Calculated properties

According to PET-OMat-S (machine-learned potential), O5VW (Pmm2) (remark: without LO-TO splitting) has a maximum zone-center phonon frequency (no LO-TO splitting) of 701 cm-1.

At the PBEsol level, NaTl-type InLi (remark: without LO-TO splitting) shows a maximum zone-center phonon frequency (no LO-TO splitting) of 288 cm-1.

According to PBEsol, AlBPSb (P3m1) (remark: without LO-TO splitting) has a maximum zone-center phonon frequency (no LO-TO splitting) of 836 cm-1.

At the SevenNet-l3i5+D3(BJ) (machine-learned potential) level, In3AlP2Sb2 (R3m) (remark: without LO-TO splitting) shows a maximum zone-center phonon frequency (no LO-TO splitting) of 328 cm-1.